{"compound": "Si(001)-2×1 with adsorbed H on all spectator sites", "system": "band of the Ge-Si stretch of SiH2 bonded to C and Ge (one mode per cell) at the reacting site after the step SiH3CH3(g) → SiH2CH3* + H* (at the two atoms of one dimer (bare Ge and bare Ge)), lateral cell size 2.4 nm²", "method": "rev-vdW-DF2", "remark": "the product may have lower forms", "harmonic frequency [cm-1]": 331}
{"compound": "OH-terminated α-cristobalite SiO2(101) with 4.9 single Si-OH groups per nm²", "system": "band of the Si-O stretch of OH bonded to Si (mixed with the motion of the slab's own bonds; one mode per cell) at the reacting site after the step O-HfCl3* + H2S → O-HfCl2(SH)* + HCl (earlier: HfCl4 binds at O-H and loses Cl as HCl), lateral cell size 1.6 nm²", "method": "rev-vdW-DF2", "remark": "such values missed their lab check in r2SCAN+rVV10; the product may have lower forms", "harmonic frequency [cm-1]": 921}